{"formula": "SnPt4S10", "sg": "C2/m", "case": "at 4.5 GPa", "xc": "r2SCAN+D3(BJ)", "longest distance from S to its first shell of neighbours [Å]": 2.532, "change in volume [%]": -10.56}
{"formula": "Li4SnSiS6", "sg": "P1", "xc": "HSE06 hybrid DFT", "longest distance from S to its first shell of neighbours [Å]": 2.604}
{"formula": "NbSTe", "sg": "Cm", "case": "at 1.5 GPa", "xc": "r2SCAN+rVV10", "longest distance from S to its first shell of neighbours [Å]": 2.527, "change in volume [%]": -3.809}
{"formula": "HfZr2S3Te3", "sg": "Cm, monoclinic", "case": "-2.4% biaxial strain in the (001) plane", "xc": "r2SCAN+D3(BJ)", "longest distance from S to its first shell of neighbours [Å]": 2.574, "strain normal to the (001) plane [%]": 1.353}